BEEF-vdW run on C₁₀H₄Cl₅NO₂S in No. 2, uniaxial strain ∥ [001]: -3% (remark: doubtful) finished: orientationally averaged effective hole mass (harmonic average) = 4.604 m0
DFT-PBEsol run on CrPS₄, nanosheet finished: magnetic moment per atom = 0.5 μB per atom
hybrid DFT (HSE06) run on Ni₃AgSn₂Sb in No. 8 finished: cell volume per atom = 17 A^3/atom
WC run on ordered WS₁.₅Te₀.₅, nanosheet (remark: doubtful) finished: electron affinity = 4.3 eV